First-principles data

Task: estimate the hybrid DFT (HSE06) result for interstitial C in γ-InSe (R3m) (remark: a lower state may be missing; this method missed its lab check).
Answer: lowest stable net charge -1 e